First-principles data

FePt3Ni4 (Immm), (010) surface, 5.6 Å film by DFT (PBEsol) → net magnetic moment μ 0.9 μ_B/atom
Hf1 Te6 V1 Zr1 (R3) by r2SCAN+D3(BJ) → net magnetic moment μ 0.2 μ_B/atom
CoGeO3 (C2/c), (001) surface, 9.9 Å film by GAM → net magnetic moment μ 0.6 μ_B/atom
Rb1 Se2 Ti1, (001) slab, thickness ≈ 8 Å, indices referred to the ordered cell by HSE06 hybrid DFT → net magnetic moment μ 0.2 μ_B/atom
Gd2 In3 Yb1 (P3̄m1) by r2SCAN meta-GGA (remark: 4f moments left out) → net magnetic moment μ 2.5 μ_B/atom
Ba3Ni2O6 (I4/mmm), (101) surface, 7.6 Å film by HSE06 hybrid DFT → net magnetic moment μ 0.4 μ_B/atom
F4 Fe1 Mg1 (C2/c), (001) slab, t_film = 7.1 Å by r2SCAN+rVV10 → net magnetic moment μ 0.7 μ_B/atom
Co4 Ni5 (I4/mmm) by r2SCAN+SOC → net magnetic moment μ 1.2 μ_B/atom
Co2 Fe3 Rh1 (P4/mmm) by PBEsol+SOC → net magnetic moment μ 2.2 μ_B/atom
CePd2Al3In5 (Cm) by r2SCAN meta-GGA → net magnetic moment μ 0.1 μ_B/atom
O3 Sr1 V1 (P2₁/m), (010) slab, t_film = 4.0 Å by r2SCAN meta-GGA → net magnetic moment μ 0.2 μ_B/atom
Sc8Co6GaGe (I4/mmm) by rMS-RPBEl → net magnetic moment μ 0.2 μ_B/atom
Co2 Rh1 Sc3 (P4/mmm) by HSE06 hybrid DFT → net magnetic moment μ 0.1 μ_B/atom
Co1 Fe1 Ge3 Mn3 (P6₃22) by r2SCAN meta-GGA → net magnetic moment μ 1.6 μ_B/atom
FeBi2F8 (C2/m) by HISS → net magnetic moment μ 0.4 μ_B/atom
C4 Fe1 Sc3 (Immm), (010) slab, t_film = 4.3 Å by r2SCAN meta-GGA → net magnetic moment μ 0.1 μ_B/atom
PdNi, (11-20) film, about 8 Å thick, with Pt for the outermost Pd by DFT (PBEsol) → net magnetic moment μ 0.6 μ_B/atom
Hf1 Sc1 Sn1, (100) slab, ~8 Å thick ({110} of the parent tetragonal lattice), outermost Sc replaced by Ti by HSE12 → net magnetic moment μ 0.2 μ_B/atom
F4 Ni1 Sr1, (010) slab, about 7 Å thick, orientation given in the ordered crystal's axes, with bromine in place of the outermost fluorine by BEEF-vdW → net magnetic moment μ 0.3 μ_B/atom
Fe1 Mn1 Ta2 (P4/mmm) by MGGAC → net magnetic moment μ 0.2 μ_B/atom
Co1 Ir8 (I4/mmm), (100) slab, t_film = 12.1 Å by DFT (PBEsol) → net magnetic moment μ 0.1 μ_B/atom
Fe3 Hf2 Mn1 (R3̄m) by HISS → net magnetic moment μ 1.2 μ_B/atom
Cu1 Fe1 Pd2 (P4/mmm) by r2SCAN meta-GGA → net magnetic moment μ 0.9 μ_B/atom
Fe5Co3Pd2 (P4/mmm), (101) surface, 5.4 Å film by DFT (PBEsol) → net magnetic moment μ 2.1 μ_B/atom